Sn<sub>2</sub>Sb<sub>2</sub>Te<sub>4</sub>S (space group P-3m1, No. 164) | r2SCAN+rVV10, without spin-orbit coupling, over all directions | effective mass of electrons: 0.17 mₑ
(131)-oriented Ho<sub>3</sub>AlS<sub>6</sub> surface (space group Cmc2<sub>1</sub>, No. 36) | r2SCAN+rVV10 | γ<sub>surf</sub>: 0.9 J m⁻²
YTa3O9 (space group P21/m) | HSE06 | net spin moment: 0.0 μB/atom
Ho<sub>3</sub>Pd<sub>3</sub>Ga<sub>8</sub> (space group Immm, No. 71) | r²SCAN | r2SCAN superconducting coherence length in the clean limit: 4566 nm | r2SCAN London penetration depth λ<sub>L</sub> in the clean limit: 72 nm | twice the first moment of the Eliashberg function α²F(ω) in r2SCAN: 87 meV² | logarithmic moment ω<sub>log</sub> of the Eliashberg spectral function at the r2SCAN level: 13.4 meV
InSb<sub>3</sub>Se<sub>6</sub> (space group R3m, No. 160) | a photodiode's simulation (drift-diffusion, with HSE06's gap and carriers and r2SCAN+rVV10's spectrum) | photodiode f<sub>3dB</sub>: 7.87 GHz | product of 3 dB bandwidth and QE: 7.87 GHz | photodiode saturation current density: 1781.7 A/cm² | QE at 980 nm: 100 %
Al<sub>3</sub>Se<sub>2</sub>S<sub>2</sub> (space group C2/m, No. 12) | r²SCAN | net spin moment: 0.0 μB/atom
Sr<sub>6</sub>Fe(CN<sub>2</sub>)<sub>2</sub>N<sub>3</sub> (space group P2<sub>1</sub>2<sub>1</sub>2, No. 18) | r²SCAN | net spin moment: 0.0 μB/atom
Ni3In (space group Pm-3m), (110) surface | r²SCAN | γ<sub>surf</sub>: 1.7 J m⁻²
(101)-oriented Y<sub>3</sub>NiGe<sub>2</sub> surface (space group Pnma, No. 62), spin-unpolarized | PBEsol | workfunction: 3.0 eV
fergusonite LaNbO4 (space group C2/c) | r2SCANh | formation enthalpy: -3.5 eV/atom
HfTi<sub>5</sub>N<sub>6</sub> (space group C2/m, No. 12) | r²SCAN | ρ: 7.03 g/cm^3 | decomposition energy ΔE<sub>d</sub> (compound minus competing phases): 21 meV atom⁻¹ | E<sub>coh</sub>: 6.79 eV/atom | electronic DOS g(E<sub>F</sub>): 0.41 per eV per atom
Ca<sub>3</sub>Sn<sub>2</sub>O<sub>7</sub> (space group Cmc2<sub>1</sub>, No. 36) | HSE06 | calculated band gap: 4.5 eV
Sr<sub>4</sub>Al<sub>6</sub>O<sub>12</sub>Se (space group I-43m, No. 217) | r2SCAN+rVV10 | shear modulus G: 34 GPa | elastic modulus (E): 90 GPa
TiTa<sub>6</sub>Mo<sub>5</sub> (space group Cmmm, No. 65) | r2SCAN+rVV10 | shear modulus G: 64 GPa | elastic modulus (E): 175 GPa
YSb<sub>3</sub>S<sub>6</sub> (space group P2<sub>1</sub>/m, No. 11) | r2SCAN+rVV10 | volume per atom: 24 Å³/atom
Ti6C4As (space group Cmcm) | r2SCAN with the coupling to phonons | r2SCAN electronic specific heat coefficient γ, including any spin-orbit correction: 6.22 mJ/(mol K²)